[PBEsol+D3(BJ)] tetragonal Mg2GeSe4 (space group I-42m), V_Mg^0 defect, 35-atom cell: net spin magnetization integrated over the cell = 1.997 μB, largest atomic spin magnetic moment = 0.154 μB